Simulation summary

Crystal  Symmetry  System  Functional  Remark  Result
InLa2Sb  Cmcm, no. 63  antimony-121 Mössbauer spectra  r2SCAN+rVV10  -  chemical isomer shift of antimony with respect to InSb 1.08 mm/s; Sb Mössbauer quadrupole coupling constant e²qQ 1.68 mm/s; electric field gradient V_zz at Sb -3.84 ×10²¹ V/m²; η_Q(Sb) 0.10
O13Se5Sm2  P21/c, no. 14  -  DFT-HSE06  4f levels left out  calculated bandgap energy 5.12 eV
AgGaLa4  P4/mcc, no. 124  -  DFT-r2SCAN  -  interband imaginary permittivity ε″ at 0.5 eV 103; interband imaginary permittivity ε″ at 0.75 eV 72; interband imaginary permittivity ε″ at 1 eV 52; interband imaginary permittivity ε″ at 1.25 eV 43; interband imaginary permittivity ε″ at 1.5 eV 32; interband imaginary permittivity ε″ at 2 eV 21
C14H24N6O12S2Zn  P-1, no. 2  -  r2SCAN+rVV10  -  S quadrupolar coupling constant C_Q (absolute value) 35.4 MHz; highest ν_NQR(S) 18.3 MHz
Ca2Ga3MgPt2  Cm, no. 8  -  DFT-r2SCAN  -  rigidity modulus 30.8 GPa; Young's modulus 79.8 GPa; lateral contraction ratio ν 0.29; mass per unit volume 7.33 g/cm^3; B 60.1 GPa; universal anisotropy index A^U 1.1
Cs3CuF9Hg2  C2/m, no. 12  -  DFT-r2SCAN  -  distance to the convex hull 18 meV per atom; E_coh 3.23 eV/atom; mass per unit volume 6.51 g/cm^3; ΔE_f with SOC -2.237 eV/atom
Mg4Pd15Te  P4/mmm, no. 123  -  DFT-r2SCAN  -  real part of the dielectric constant at a wavelength of 633 nm -5.1; optical dielectric constant (imaginary part, 633 nm) 20
MoNb4V  P-3m1, no. 164  -  DFT-r2SCAN  -  (ρλ)_max (worst transport axis) 6.93 ×10⁻¹⁶ Ω m²; spin polarisation of the current 1 %
C6H8N10  P21/c, no. 14  -  r2SCAN+rVV10  -  hole eff. mass (c direction) 2.9 m₀; m_h* (∥ b) 6.1 m₀; hole effective mass perpendicular to the bc plane 16 m₀
ScZr3Ir4  Pmmm  193Ir Mössbauer spectrum  DFT-r2SCAN  -  average Mössbauer isomer shift (IS) referenced to iridium metal 1.28 mm/s
Cr3Si-type Nb3Sb  -  -  DFT-r2SCAN  -  unscreened plasma energy of the conduction electrons 2.43 eV; ħω of the lowest plasmon 20.69 eV; solar absorptance of an opaque sample 40 %; T_lum (film thickness 10 nm) 14 %; absorptive part ε_2 of the interband dielectric function averaged from 800 to 2500 nm 50
H6K2S6Sn  R-3, no. 148  -  r2SCAN+rVV10  -  electron effective mass for density of states calculations 0.62 m₀; N_c at 300 K 1.2e+19 cm^-3; energy offset of the second conduction band from the first 2.23 eV; hole effective mass 2.3 m₀; m_dh* 5.7 m₀; 300 K effective density of valence-band states N_V 3.5e+20 cm^-3